Computed values

compound; space group; method; result
La2Pd6BSb; R-3m; DFT-r2SCAN; "number of 5d electrons per lanthanum atom in filled states 1.9; occupied La 5d band center relative to the Fermi level -2.74 eV; number of 4f electrons per lanthanum atom in filled states 0.2; occupied La 4f band center relative to the Fermi level -2.44 eV; number of 4d electrons per palladium atom in filled states 9.2; occupied Pd 4d band center relative to the Fermi level -3.27 eV"
Cs6Au2HCl3; No. 12; r2SCAN+rVV10; "average net Bader charge per Cs atom 0.81 e; average net Bader charge per Au atom -0.78 e; average net Bader charge per H atom -0.77 e; average net Bader charge per Cl atom -0.85 e"